Calculated properties

Pu3Al [P4mm], neutral Pu vacancy (4-fold site), 32-atom cell
functional: r²SCAN
near-Fermi-level density of states (DOS, window half-width ≈ 0.4 eV): 1.568 states/eV per atom
electron spin polarization in an energy window around EF: 3.31 %
total spin magnetic moment of the cell: 6.538 μB
highest spin moment of any atom: 5.135 μB

CrTiHfN3 [P3m1], (11-20) surface, 6.1 Å film
functional: PBEsol+DMFT
remark: not the ground state
calculated bandgap energy: 0.00 eV

AgZn3InS5 [P1], Bi substituting for S (site 2 of 10), 1 in 20
functional: HSE
ΔE_sub: 3.32 eV

Zr3S5Te [No. 157], nanosheet, 1 ML
functional: GLLB-SC
calculated lowest direct band-gap energy E_dir: 2.187 eV